Relaxed structures from a DFT study of these cases:
- a Si dangling bond (backed by three O) with added H near the interface of SiO2 on Si(001) under 1.5% biaxial compression
- a Si dangling bond (backed by three O) near the interface of SiO2 on Si(001) under 1.5% biaxial compression

They can include metastable forms and reference structures, such as a clean host or a free molecule. Learned potentials proposed many of the starting structures, and made any amorphous part.

A periodic cell (H7O69Si133, charge +1), relaxed in r2SCAN:
209
Lattice="10.7253 0 0 0 10.7253 0 0.5164 0.1638 30.357" pbc="T T T"
O 2.744 8.069 0.107
O 8.17 2.666 0.209
Si 4.344 4.038 0.637
Si 1.593 7.002 0.612
Si 3.869 9.178 0.595
Si 1.274 1.332 0.736
Si 7.126 1.527 0.794
Si 9.286 3.723 0.809
Si 7.326 7.271 0.772
Si 8.994 8.975 0.776
Si 2.752 5.317 1.84
Si 2.798 0.054 1.961
Si 8.209 5.448 1.974
Si 0.089 8.106 2.007
Si 5.473 8.092 1.953
Si 5.59 2.735 2.089
Si 8.169 10.688 2.141
Si 10.743 2.596 2.207
Si 4.139 6.655 3.276
Si 4.158 1.37 3.366
Si 1.458 4.036 3.358
Si 6.894 4.111 3.429
Si 9.566 6.699 3.415
Si 1.448 9.449 3.373
Si 6.719 9.419 3.447
Si 9.475 1.256 3.57
Si 2.806 2.703 4.741
Si 2.808 8.035 4.673
Si 8.145 8.048 4.74
Si 5.44 0.046 4.82
Si 8.161 2.707 4.821
Si 0.157 5.362 4.791
Si 5.47 5.394 4.756
Si 0.151 10.692 4.867
Si 4.147 4.038 6.134
Si 1.498 6.726 6.129
Si 6.818 6.723 6.146
Si 4.104 9.373 6.127
Si 1.481 1.364 6.162
Si 6.805 1.377 6.181
Si 9.535 4.022 6.17
Si 9.484 9.356 6.17
Si 0.135 2.68 7.55
Si 5.472 2.713 7.54
Si 2.821 5.383 7.52
Si 8.167 5.365 7.51
Si 10.851 8.028 7.517
Si 5.471 8.066 7.516
Si 2.792 10.721 7.523
Si 8.162 10.739 7.529
Si 9.505 1.342 8.926
Si 4.132 1.353 8.883
Si 1.486 4.026 8.897
Si 6.838 4.035 8.911
Si 4.155 6.719 8.918
Si 9.521 6.684 8.889
Si 1.445 9.385 8.901
Si 6.805 9.409 8.898
Si 8.158 8.032 10.224
Si 2.823 2.69 10.28
Si 8.165 2.691 10.305
Si 10.861 5.341 10.265
Si 5.508 5.375 10.288
Si 2.796 8.062 10.285
Si 10.846 10.717 10.293
Si 5.464 10.768 10.265
Si 1.487 1.341 11.646
Si 1.479 6.666 11.643
Si 4.13 9.441 11.648
Si 9.468 9.354 11.617
Si 6.773 1.377 11.673
Si 4.178 4.025 11.664
Si 9.536 4.024 11.674
Si 6.86 6.713 11.657
Si 10.891 2.669 13.022
Si 2.864 5.367 13.039
Si 10.78 7.957 12.957
Si 5.503 8.098 12.96
Si 8.084 10.677 12.958
Si 5.48 2.731 13.125
Si 8.199 5.37 13.055
Si 2.808 10.763 13.077
Si 9.443 1.289 14.244
Si 1.4 9.29 14.255
Si 1.547 3.994 14.401
Si 4.231 6.779 14.364
Si 6.785 9.379 14.428
Si 4.141 1.381 14.526
Si 6.869 4.095 14.494
Si 9.515 6.688 14.486
Si 10.732 10.582 15.559
Si 8.233 2.633 15.719
Si 2.767 8.058 15.656
Si 10.931 5.318 15.77
Si 5.705 5.67 15.826
Si 8.156 8.075 15.826
Si 3.028 2.921 15.926
Si 5.487 10.735 15.855
O 1.095 0.874 16.25
Si 9.953 3.591 16.971
Si 7.133 1.133 17.135
Si 4.183 4.551 17.062
Si 1.775 6.484 17.057
Si 3.899 9.496 17.064
Si 9.29 9.614 17.116
Si 0.836 1.974 17.411
O 2.349 2.569 17.442
Si 6.819 7.026 17.45
O 2.987 5.536 17.608
O 8.223 10.745 17.652
H 2.991 10.419 17.799
H 9.563 3.95 18.344
O 4.927 3.963 18.388
O 1.126 7.156 18.391
O 6.618 1.928 18.469
O 9.848 8.881 18.48
Si 5.244 8.387 18.562
O 0.339 1.166 18.726
Si 6.206 3.34 19.132
O 9.476 6.299 19.127
O 7.467 4.364 19.159
Si 10.502 7.558 19.159
Si 7.897 5.93 19.319
O 5.839 9.662 19.442
O 4.619 7.363 19.704
Si 10.792 1.173 20.306
O 9.204 1.111 20.68
O 5.766 3.086 20.658
O 10.906 7.938 20.683
O 0.693 2.521 20.902
O 7.663 6.272 20.917
Si 5.543 10.193 20.941
O 0.759 10.565 20.924
O 4.581 0.755 21.069
Si 4.449 7.477 21.31
O 3.245 2.923 21.49
Si 4.708 2.287 21.566
Si 10.843 9.252 21.614
O 6.943 10.64 21.582
O 2.937 7.101 21.728
Si 8.484 0.211 21.818
O 1.48 4.845 21.771
O 4.837 8.985 21.764
Si 1.715 3.235 21.906
O 9.277 9.539 21.943
O 5.401 6.445 22.11
Si 6.935 6.032 22.339
Si 2.278 5.945 22.634
O 7.028 4.5 22.901
O 0.89 9.017 23.007
O 5.337 2.414 23.079
O 8.57 1 23.235
O 1.365 2.688 23.393
O 3.441 5.127 23.416
O 7.534 6.966 23.533
O 1.366 6.578 23.805
Si 6.24 3.485 23.884
H 1.866 3.054 24.128
Si 0.689 7.979 24.216
O 9.861 7.679 24.452
Si 8.01 1.158 24.712
O 7.297 2.639 24.849
O 5.355 4.33 24.942
Si 3.902 5.035 24.944
Si 8.409 7.19 24.86
O 7.016 10.695 25.171
O 2.771 4.09 25.637
O 3.982 6.482 25.639
O 1.295 8.587 25.563
O 9.294 1.263 25.717
O 8.506 5.772 25.692
O 7.814 8.284 25.892
O 5.291 8.762 26.037
H 8.183 3.254 26.206
Si 6.746 9.457 26.201
H 2.793 10.524 26.205
O 0.681 2.795 26.54
Si 4.423 7.579 26.743
Si 2.071 9.366 26.74
Si 10.01 2.095 26.874
O 8.893 3.476 26.892
Si 2.064 3.54 26.97
Si 8.76 5.22 27.169
O 3.119 8.288 27.378
O 3.054 2.497 27.685
O 5.175 4.107 27.723
O 6.891 10.035 27.707
O 10.099 5.787 27.821
O 0.994 9.885 27.83
O 5.29 6.786 27.867
O 5.36 1.416 28.009
O 1.762 4.764 27.968
O 7.475 5.317 28.096
O 10.08 1.218 28.201
Si 4.515 2.744 28.343
Si 5.884 5.396 28.432
Si 6.088 0.195 28.806
Si 0.593 5.424 28.867
Si 10.809 10.642 28.922
O 9.729 9.618 29.544
O 1.232 6.674 29.639
O 5.007 9.994 29.57
H 7.575 7.208 29.688
O 7.111 0.87 29.839
O 10.682 4.324 29.843
O 4.409 3.015 29.928
O 5.679 5.284 30.03
O 0.947 0.433 30.161
H 2.304 2.501 30.158

A periodic cell (H7O69Si133, charge +1), relaxed in r2SCAN:
209
Lattice="10.7253 0 0 0 10.7253 0 0.5164 0.1638 30.357" pbc="T T T"
O 2.78 8.075 0.143
O 8.195 2.668 0.252
Si 4.366 4.033 0.572
Si 1.628 6.988 0.569
Si 3.902 9.189 0.587
Si 1.27 1.3 0.685
Si 9 8.958 0.745
Si 7.151 1.515 0.774
Si 9.3 3.743 0.816
Si 7.33 7.253 0.759
Si 2.787 5.312 1.833
Si 2.807 0.059 1.953
Si 8.198 5.444 1.999
Si 0.1 8.086 1.983
Si 5.497 8.09 1.96
Si 5.595 2.728 2.067
Si 8.196 10.674 2.14
Si 0.055 2.595 2.187
Si 4.17 1.37 3.349
Si 1.481 4.036 3.341
Si 4.154 6.654 3.264
Si 1.456 9.439 3.342
Si 6.882 4.1 3.421
Si 9.578 6.698 3.407
Si 6.741 9.417 3.444
Si 9.5 1.262 3.543
Si 2.82 2.702 4.741
Si 2.818 8.034 4.673
Si 8.163 8.046 4.75
Si 5.452 0.047 4.815
Si 8.172 2.704 4.817
Si 0.173 5.357 4.784
Si 5.476 5.396 4.765
Si 0.163 10.684 4.857
Si 1.49 1.358 6.149
Si 4.154 4.039 6.13
Si 1.506 6.723 6.12
Si 6.83 6.72 6.143
Si 4.116 9.374 6.117
Si 6.817 1.374 6.172
Si 9.546 4.021 6.158
Si 9.497 9.359 6.167
Si 5.485 2.714 7.544
Si 2.826 5.382 7.529
Si 8.18 5.362 7.517
Si 0.14 8.027 7.524
Si 5.479 8.065 7.522
Si 2.803 10.72 7.527
Si 8.17 10.739 7.537
Si 0.143 2.676 7.551
Si 9.511 1.344 8.926
Si 4.14 1.356 8.879
Si 1.491 4.024 8.896
Si 6.846 4.036 8.912
Si 4.161 6.72 8.918
Si 9.53 6.686 8.889
Si 1.456 9.385 8.901
Si 6.812 9.409 8.9
Si 8.166 8.032 10.236
Si 2.831 2.692 10.291
Si 8.169 2.691 10.319
Si 10.868 5.342 10.277
Si 5.514 5.377 10.299
Si 2.802 8.06 10.3
Si 10.853 10.717 10.302
Si 5.468 10.77 10.274
Si 1.492 1.342 11.648
Si 9.475 9.357 11.624
Si 6.771 1.381 11.681
Si 4.183 4.029 11.671
Si 9.539 4.027 11.679
Si 1.484 6.666 11.653
Si 6.864 6.716 11.663
Si 4.133 9.445 11.652
Si 10.893 2.669 13.034
Si 10.787 7.962 12.977
Si 5.506 8.103 12.975
Si 8.083 10.676 12.97
Si 5.479 2.735 13.145
Si 2.868 5.367 13.059
Si 8.202 5.372 13.07
Si 2.811 10.766 13.091
Si 9.438 1.294 14.246
Si 1.41 9.296 14.271
Si 1.545 3.99 14.412
Si 4.231 6.786 14.376
Si 6.787 9.38 14.443
Si 4.136 1.384 14.541
Si 6.868 4.104 14.507
Si 9.514 6.694 14.497
Si 10.729 10.588 15.569
Si 8.239 2.64 15.731
Si 2.779 8.069 15.683
Si 10.931 5.321 15.777
Si 5.708 5.686 15.841
Si 8.149 8.07 15.847
Si 5.486 10.739 15.869
Si 3.012 2.913 15.956
O 1.075 0.906 16.237
Si 9.949 3.607 16.987
Si 7.132 1.141 17.147
Si 4.18 4.554 17.062
Si 1.771 6.49 17.07
Si 3.915 9.504 17.097
Si 9.291 9.614 17.129
Si 0.811 1.968 17.441
O 2.328 2.562 17.462
Si 6.823 7.023 17.484
O 2.983 5.537 17.601
O 8.218 10.745 17.64
H 2.987 10.441 17.785
H 9.542 3.983 18.347
O 4.946 3.969 18.36
O 1.111 7.154 18.389
O 6.62 1.938 18.466
O 9.847 8.875 18.473
Si 5.266 8.407 18.615
O 10.982 1.127 18.703
Si 6.2 3.344 19.15
O 7.466 4.363 19.167
O 9.471 6.31 19.153
Si 10.503 7.566 19.187
Si 7.898 5.923 19.374
O 5.879 9.677 19.472
O 4.632 7.378 19.726
Si 10.724 1.217 20.305
O 5.706 3.09 20.641
O 9.146 1.152 20.707
O 10.94 7.981 20.678
O 0.621 2.621 20.753
O 7.646 6.264 20.948
O 0.71 10.629 20.942
O 4.528 0.769 20.996
Si 5.529 10.234 20.968
Si 4.439 7.5 21.345
O 3.148 2.926 21.351
Si 4.606 2.3 21.524
Si 10.806 9.293 21.616
O 6.898 10.724 21.64
O 1.431 4.893 21.727
O 2.922 7.118 21.712
Si 1.642 3.274 21.831
O 4.811 9.021 21.766
O 9.215 9.521 21.837
Si 8.461 0.227 21.864
O 5.405 6.495 22.142
Si 6.916 5.998 22.384
Si 2.244 5.961 22.622
O 6.941 4.443 22.837
O 5.167 2.435 23.037
O 0.819 9.067 23.02
O 8.668 0.903 23.308
O 1.398 2.684 23.307
O 3.411 5.144 23.379
O 7.553 6.873 23.588
H 0.536 3.017 23.765
Si 6.159 3.433 23.847
O 1.339 6.623 23.776
H 10.178 3.561 24.175
Si 0.651 8.007 24.224
O 9.832 7.703 24.481
O 7.168 2.528 24.72
Si 8.017 1.16 24.757
O 5.319 4.319 24.907
Si 3.876 5.037 24.91
Si 8.429 7.098 24.926
O 7.068 10.626 25.179
O 4.015 6.507 25.569
O 1.291 8.615 25.556
O 2.763 4.167 25.671
O 8.595 5.695 25.732
O 9.218 1.305 25.828
O 7.783 8.177 25.95
O 5.29 8.78 26.057
Si 6.776 9.411 26.204
H 2.808 10.522 26.248
O 0.766 2.593 26.482
Si 4.431 7.564 26.709
Si 2.083 9.351 26.746
Si 9.993 2.175 26.932
Si 2.043 3.472 26.907
Si 8.841 5.118 27.217
O 9.174 3.534 27.264
O 3.12 8.25 27.365
O 3.098 2.488 27.646
O 5.226 4.092 27.715
O 6.922 9.992 27.725
O 10.074 5.947 27.906
O 5.279 6.767 27.851
O 1.036 9.823 27.89
O 5.397 1.407 28.02
O 1.661 4.646 27.959
O 7.513 5.354 28.108
O 10.131 1.204 28.239
Si 4.541 2.742 28.297
Si 5.935 5.393 28.385
Si 6.127 0.183 28.781
Si 0.58 5.447 28.828
Si 10.815 10.625 28.905
O 9.721 9.594 29.536
O 1.344 6.656 29.592
O 5.041 10.003 29.587
H 7.57 7.178 29.686
O 7.141 0.843 29.849
O 4.403 3.009 29.903
O 10.703 4.433 29.932
O 5.694 5.288 30.007
H 2.289 2.429 30.064
O 0.918 0.345 30.23

A periodic cell (H7O69Si133, charge +1), relaxed in r2SCAN:
209
Lattice="10.7253 0 0 0 10.7253 0 0.5164 0.1638 30.357" pbc="T T T"
O 2.748 8.075 0.114
O 8.164 2.671 0.218
Si 4.346 4.035 0.633
Si 1.599 7 0.605
Si 3.866 9.188 0.6
Si 1.265 1.334 0.726
Si 7.127 1.528 0.8
Si 9.276 3.737 0.806
Si 7.318 7.275 0.778
Si 8.99 8.973 0.781
Si 2.753 5.317 1.837
Si 2.788 0.06 1.961
Si 8.195 5.451 1.98
Si 0.087 8.099 2.003
Si 5.469 8.101 1.958
Si 5.585 2.732 2.092
Si 8.169 10.689 2.146
Si 10.738 2.604 2.197
Si 4.134 6.659 3.275
Si 4.149 1.372 3.368
Si 1.453 4.039 3.354
Si 6.884 4.113 3.432
Si 9.559 6.701 3.415
Si 1.44 9.449 3.369
Si 6.714 9.425 3.452
Si 9.473 1.265 3.568
Si 2.798 2.707 4.74
Si 2.8 8.038 4.671
Si 8.139 8.051 4.741
Si 5.432 0.05 4.822
Si 8.155 2.71 4.821
Si 0.151 5.364 4.789
Si 5.462 5.398 4.758
Si 0.144 10.695 4.864
Si 4.137 4.043 6.133
Si 1.489 6.73 6.127
Si 6.811 6.726 6.145
Si 4.096 9.375 6.127
Si 1.473 1.366 6.161
Si 6.797 1.382 6.181
Si 9.528 4.025 6.169
Si 9.476 9.362 6.168
Si 5.463 2.718 7.538
Si 10.852 2.682 7.548
Si 2.811 5.387 7.519
Si 8.159 5.368 7.509
Si 10.842 8.033 7.515
Si 5.462 8.068 7.515
Si 2.784 10.724 7.522
Si 8.153 10.743 7.528
Si 9.495 1.346 8.925
Si 4.122 1.357 8.881
Si 1.476 4.029 8.895
Si 6.828 4.04 8.911
Si 4.145 6.723 8.917
Si 9.511 6.689 8.888
Si 1.435 9.389 8.9
Si 6.795 9.413 8.896
Si 8.147 8.036 10.222
Si 2.812 2.694 10.277
Si 8.153 2.694 10.303
Si 10.85 5.345 10.262
Si 5.496 5.378 10.287
Si 2.785 8.065 10.284
Si 10.835 10.721 10.292
Si 5.453 10.772 10.262
Si 1.475 1.346 11.645
Si 1.467 6.669 11.641
Si 4.117 9.447 11.645
Si 9.457 9.357 11.615
Si 6.761 1.379 11.671
Si 4.166 4.029 11.663
Si 9.524 4.029 11.671
Si 6.848 6.718 11.655
Si 10.878 2.675 13.02
Si 2.85 5.37 13.038
Si 10.769 7.96 12.956
Si 5.489 8.103 12.957
Si 8.072 10.68 12.956
Si 5.465 2.731 13.122
Si 8.187 5.374 13.052
Si 2.795 10.768 13.076
Si 9.431 1.293 14.24
Si 1.387 9.295 14.252
Si 1.53 3.999 14.403
Si 4.214 6.788 14.36
Si 6.77 9.384 14.426
Si 4.125 1.385 14.527
Si 6.855 4.096 14.485
Si 9.503 6.691 14.483
Si 10.718 10.585 15.554
Si 8.219 2.637 15.714
Si 2.75 8.063 15.658
Si 10.916 5.324 15.774
Si 5.689 5.669 15.813
Si 8.14 8.077 15.82
Si 3.007 2.922 15.928
Si 5.471 10.738 15.855
O 1.08 0.871 16.257
Si 9.935 3.595 16.969
Si 7.12 1.137 17.128
Si 4.164 4.557 17.05
Si 1.758 6.492 17.063
Si 3.888 9.496 17.067
Si 9.272 9.616 17.109
Si 0.816 1.974 17.412
O 2.329 2.57 17.448
Si 6.807 7.016 17.438
O 2.974 5.544 17.609
O 8.21 10.75 17.65
H 2.987 10.415 17.816
H 9.541 3.947 18.343
O 4.917 3.972 18.375
O 1.113 7.161 18.405
O 6.607 1.932 18.468
O 9.83 8.885 18.475
Si 5.238 8.374 18.552
O 11.037 1.165 18.727
Si 6.188 3.344 19.121
O 9.461 6.301 19.127
O 7.449 4.367 19.184
Si 10.483 7.565 19.159
Si 7.882 5.935 19.315
O 5.85 9.643 19.435
O 4.618 7.356 19.706
Si 10.757 1.184 20.303
O 5.719 3.082 20.642
O 9.166 1.134 20.683
O 10.863 7.953 20.688
O 0.655 2.539 20.889
O 7.651 6.292 20.916
Si 5.519 10.191 20.916
O 0.712 10.579 20.939
O 4.53 0.741 21.006
Si 4.436 7.483 21.308
Si 4.654 2.263 21.515
O 3.2 2.912 21.494
Si 10.796 9.262 21.624
O 6.896 10.682 21.58
O 2.925 7.101 21.721
Si 8.441 0.232 21.811
O 1.458 4.855 21.77
O 4.814 8.996 21.754
Si 1.67 3.244 21.906
O 9.228 9.56 21.953
O 5.396 6.473 22.13
Si 6.931 6.054 22.337
Si 2.26 5.953 22.632
O 6.982 4.488 22.856
O 5.305 2.366 23.038
O 0.835 9.02 23.017
O 8.514 1.032 23.235
O 1.301 2.689 23.381
O 3.425 5.131 23.411
O 7.554 6.916 23.56
Si 6.122 3.515 23.788
O 1.357 6.589 23.804
H 1.76 3.053 24.145
Si 0.669 7.982 24.235
O 9.851 7.662 24.501
Si 8.052 1.074 24.744
O 7.218 2.621 24.828
O 5.307 4.302 24.917
Si 8.416 7.12 24.912
Si 3.85 5.036 24.952
O 7.033 10.648 25.186
H 7.529 3.136 25.604
O 2.73 4.086 25.631
O 3.976 6.473 25.645
O 1.308 8.607 25.554
O 9.268 1.32 25.744
O 8.515 5.696 25.709
O 7.791 8.224 25.92
O 5.275 8.751 26.053
Si 6.743 9.407 26.234
H 2.802 10.524 26.246
O 0.709 2.703 26.532
Si 4.407 7.566 26.764
Si 2.063 9.366 26.76
Si 9.961 2.182 26.942
Si 2.04 3.508 26.973
O 8.989 3.496 27.077
Si 8.798 5.128 27.207
O 3.1 8.27 27.388
O 3.085 2.503 27.669
O 5.213 4.104 27.713
O 6.892 10.018 27.721
O 10.091 5.869 27.833
O 0.977 9.866 27.841
O 5.275 6.777 27.88
O 5.385 1.419 27.998
O 1.723 4.735 27.961
O 7.491 5.358 28.106
O 10.055 1.2 28.208
Si 4.538 2.75 28.335
Si 5.914 5.397 28.437
Si 6.091 0.195 28.814
Si 0.574 5.447 28.852
Si 10.79 10.644 28.92
O 1.264 6.674 29.624
O 9.72 9.614 29.553
O 4.997 10.005 29.571
H 7.564 7.217 29.695
O 7.111 0.863 29.85
O 4.418 3.014 29.919
O 10.665 4.363 29.852
O 5.683 5.281 30.033
H 2.303 2.5 30.148
O 0.944 0.429 30.159

A periodic cell (H7O69Si133, charge -1), relaxed in r2SCAN:
209
Lattice="10.7253 0 0 0 10.7253 0 0.5164 0.1638 30.357" pbc="T T T"
O 8.206 2.604 0.228
O 2.785 8.003 0.153
Si 4.384 3.932 0.609
Si 1.646 6.902 0.587
Si 3.902 9.116 0.618
Si 1.268 1.242 0.717
Si 7.164 1.45 0.768
Si 9.326 3.668 0.797
Si 7.331 7.195 0.766
Si 9.006 8.891 0.763
Si 2.806 5.241 1.832
Si 8.219 5.378 1.966
Si 0.111 8.012 1.972
Si 5.501 8.031 1.971
Si 2.808 10.719 1.959
Si 5.616 2.643 2.079
Si 8.2 10.617 2.132
Si 0.048 2.539 2.202
Si 1.483 3.985 3.347
Si 4.158 6.595 3.278
Si 1.45 9.379 3.349
Si 4.168 1.309 3.362
Si 6.898 4.047 3.414
Si 9.574 6.64 3.4
Si 6.741 9.372 3.447
Si 9.494 1.203 3.558
Si 2.822 2.655 4.734
Si 2.817 7.984 4.661
Si 8.164 7.999 4.733
Si 8.175 2.657 4.807
Si 0.172 5.313 4.777
Si 5.488 5.34 4.752
Si 5.451 10.72 4.816
Si 0.164 10.635 4.852
Si 1.487 1.319 6.149
Si 4.152 3.999 6.128
Si 1.5 6.687 6.119
Si 6.827 6.682 6.136
Si 4.107 9.329 6.118
Si 6.811 1.34 6.171
Si 9.542 3.981 6.157
Si 9.49 9.317 6.162
Si 0.141 2.643 7.537
Si 5.48 2.681 7.53
Si 8.177 5.331 7.5
Si 2.824 5.35 7.511
Si 0.131 7.996 7.509
Si 5.476 8.029 7.507
Si 2.799 10.687 7.514
Si 8.167 10.707 7.519
Si 4.132 1.331 8.872
Si 9.502 1.319 8.916
Si 1.482 4.002 8.887
Si 6.836 4.014 8.901
Si 4.151 6.694 8.91
Si 9.518 6.663 8.881
Si 1.443 9.361 8.892
Si 6.802 9.386 8.888
Si 8.155 8.017 10.216
Si 2.823 2.674 10.268
Si 8.16 2.675 10.294
Si 10.859 5.327 10.255
Si 5.506 5.358 10.279
Si 2.792 8.044 10.277
Si 10.844 10.699 10.283
Si 5.464 10.754 10.255
Si 1.48 1.333 11.633
Si 1.465 6.66 11.639
Si 6.847 6.709 11.649
Si 9.459 9.347 11.609
Si 4.119 9.437 11.633
Si 6.762 1.373 11.667
Si 4.169 4.018 11.656
Si 9.522 4.02 11.659
Si 5.489 8.104 12.949
Si 10.881 2.672 13
Si 2.853 5.365 13.03
Si 8.188 5.37 13.044
Si 10.77 7.959 12.958
Si 8.078 10.68 12.951
Si 5.467 2.732 13.123
Si 2.801 10.762 13.066
Si 9.436 1.306 14.229
Si 1.387 9.304 14.252
Si 1.521 3.999 14.387
Si 4.204 6.797 14.35
Si 6.765 9.394 14.416
Si 4.118 1.388 14.524
Si 6.848 4.114 14.487
Si 9.49 6.697 14.481
Si 10.713 10.598 15.551
Si 8.226 2.654 15.699
Si 2.747 8.073 15.66
Si 10.913 5.33 15.756
Si 5.683 5.707 15.806
Si 8.113 8.079 15.814
Si 2.98 2.922 15.92
Si 5.465 10.746 15.852
O 1.049 0.866 16.307
Si 9.938 3.612 16.965
Si 4.154 4.567 17.012
Si 7.125 1.156 17.113
Si 1.744 6.499 17.064
Si 3.869 9.521 17.069
Si 9.265 9.618 17.082
O 2.31 2.583 17.436
Si 6.762 7.076 17.449
Si 0.793 1.984 17.458
O 2.967 5.549 17.583
O 8.213 10.761 17.607
H 2.941 10.472 17.733
O 4.94 3.953 18.282
H 9.562 4.014 18.326
O 6.66 1.979 18.432
O 1.085 7.146 18.398
O 9.856 8.909 18.427
Si 5.219 8.46 18.599
O 10.978 1.236 18.782
O 7.49 4.45 18.987
Si 6.243 3.414 19.059
O 9.419 6.374 19.154
Si 10.475 7.604 19.175
Si 7.835 6.007 19.329
O 5.851 9.768 19.377
O 4.618 7.475 19.77
Si 10.745 1.28 20.391
O 5.847 3.283 20.579
O 10.884 8.035 20.669
O 4.607 1.055 20.76
O 9.169 1.253 20.813
Si 5.46 10.43 20.824
O 0.735 2.63 20.876
O 7.483 6.329 20.874
O 0.694 10.65 20.976
O 3.3 3.165 21.348
Si 4.386 7.777 21.369
Si 4.764 2.507 21.487
O 6.859 10.739 21.544
Si 10.749 9.329 21.636
O 4.473 9.38 21.566
O 1.478 4.947 21.849
O 2.946 7.188 21.783
Si 8.392 0.299 21.902
Si 1.786 3.342 21.876
O 9.171 9.599 21.871
O 5.535 7.191 22.307
Si 6.802 6.186 22.377
O 6.304 4.74 22.713
Si 2.317 6.025 22.715
O 5.361 2.444 22.967
O 0.752 9.06 23.035
O 1.527 2.655 23.312
O 8.473 0.952 23.36
O 3.499 5.212 23.45
O 7.783 6.788 23.544
H 7.869 3.583 23.78
Si 6.389 3.428 23.888
O 1.383 6.67 23.86
H 2.006 2.982 24.082
Si 0.683 8.055 24.29
O 9.898 7.748 24.71
Si 7.835 1.033 24.855
O 6.7 2.123 25.031
O 5.426 4.259 24.995
Si 3.986 4.923 24.959
Si 8.509 6.988 24.965
O 7.209 10.283 25.181
O 1.435 8.752 25.518
O 2.804 3.945 25.567
O 8.758 5.559 25.71
O 9.141 1.283 25.818
O 3.952 6.326 25.763
O 7.714 7.883 26.067
O 5.267 8.623 26.124
Si 6.784 9.191 26.267
O 0.75 2.515 26.429
H 2.948 10.518 26.483
Si 4.402 7.44 26.823
Si 2.152 9.339 26.83
Si 9.973 2.091 26.915
Si 2.038 3.385 26.869
Si 8.868 5.042 27.231
O 9.216 3.466 27.315
O 3.096 8.161 27.447
O 3.06 2.434 27.688
O 5.196 4.015 27.756
O 1.636 4.625 27.832
O 6.904 9.874 27.752
O 1.038 9.749 27.929
O 5.354 1.307 28.041
O 7.496 5.285 28.043
O 10.049 5.891 27.986
O 5.251 6.688 27.991
O 10.14 1.121 28.215
Si 4.523 2.655 28.325
Si 5.941 5.295 28.425
Si 0.602 5.361 28.824
Si 6.119 10.822 28.794
Si 10.809 10.563 28.928
O 9.714 9.535 29.549
O 1.388 6.545 29.597
O 5.042 9.925 29.614
H 7.562 7.133 29.691
O 7.144 0.784 29.835
O 4.399 2.918 29.932
O 10.783 4.297 29.913
O 5.776 5.148 30.049
H 2.284 2.372 30.095
O 0.898 0.306 30.248
